Computed values

According to r2SCAN0, RbTaSBr4 (#5) has a calculated largest gap near EF of 3.941 eV and a calculated highest occupied to lowest unoccupied eigenvalue gap of 3.941 eV.

At the r2SCAN level, SrSn2Te3 (#164) shows a reciprocal of the direction-averaged inverse hole effective mass of 0.174 m0.